When AlTi4Si2N8 [P63mc] is calculated with r2SCAN, from the optical spectrum, the free-carrier plasma energy is 3.67 eV.

When Li3CuS8 [C2/m] is calculated with r2SCAN, from the optical spectrum, the free-carrier plasma energy is 2.84 eV.

We ran r2SCAN, from the optical spectrum on tetragonal KWN2 [P4/nmm] and found that its free-carrier plasma energy is 2.64 eV.

We ran r2SCAN, from the optical spectrum on hexagonal Zr8S [P63/mcm] and found that its free-carrier plasma energy is 1.74 eV.

When orthorhombic CoTi4I3 [Amm2] (wavelength: 555, thickness: 200) is calculated with r2SCAN, from the optical spectrum, the free-carrier plasma energy is 1.12 eV.

We ran r2SCAN, from the optical spectrum on tetragonal Li3MgHf8Zr4N16 [I4/mmm] and found that its free-carrier plasma energy is 5.33 eV.

When trigonal La3AuIn2 [P-3m1] is calculated with r2SCAN, from the optical spectrum, the free-carrier plasma energy is 3.11 eV.

We ran r2SCAN, from the optical spectrum on trigonal GaSnSe [P-3m1] and found that its free-carrier plasma energy is 3.87 eV.

When trigonal HgSiN [P-3m1] (wavelength: 633, thickness: 10) is calculated with r2SCAN+rVV10, from the optical spectrum, the free-carrier plasma energy is 4.66 eV.

When In3S4 [Fd-3m] is calculated with r2SCAN, from the optical spectrum, the free-carrier plasma energy is 3.54 eV.

We ran r2SCAN, from the optical spectrum on orthorhombic Li3GaGe2 [Cmcm] and found that its free-carrier plasma energy is 5.88 eV.

We ran r2SCAN, from the optical spectrum on orthorhombic Sc2Hf5N8 [Immm] and found that its free-carrier plasma energy is 5.18 eV.

We ran r2SCAN, from the optical spectrum on tetragonal CoGa2 [P4/mmm] and found that its free-carrier plasma energy is 5.91 eV.

We ran r2SCAN, from the optical spectrum on KNa3Si8 [P6/mmm] and found that its free-carrier plasma energy is 4.95 eV.

We ran r2SCAN, from the optical spectrum on orthorhombic La3PS2 [Immm] and found that its free-carrier plasma energy is 4.75 eV.

We ran r2SCAN, from the optical spectrum on Ca2Y6BiSe7 [Fm-3m] and found that its free-carrier plasma energy is 2.95 eV.

We ran r2SCAN, from the optical spectrum on cubic KMoO3 [Pm-3m] and found that its free-carrier plasma energy is 5.08 eV.

When tetragonal ScAlZr12N16 [P4/mmm] is calculated with r2SCAN, from the optical spectrum, the free-carrier plasma energy is 5.11 eV.

We ran r2SCAN, from the optical spectrum on tetragonal Y5Sn2Se5 [I4/mmm] and found that its free-carrier plasma energy is 4.52 eV.

We ran r2SCAN, from the optical spectrum on Ag3In8Ga [P422] and found that its free-carrier plasma energy is 6.76 eV.

We ran r2SCAN, from the optical spectrum on Cs8AlO4 [I-42m] (wavelength: 555, thickness: 200) and found that its free-carrier plasma energy is 1.67 eV.

When LaAuIn4 [Cmcm] is calculated with r2SCAN, from the optical spectrum, the free-carrier plasma energy is 4.25 eV.

We ran r2SCAN, from the optical spectrum on orthorhombic Li2Ga [Cmcm] and found that its free-carrier plasma energy is 5.02 eV.

When rhombohedral Ba4Bi3SiO12 [R-3] (wavelength: 555, thickness: 200) is calculated with r2SCAN, from the optical spectrum, the free-carrier plasma energy is 1.79 eV.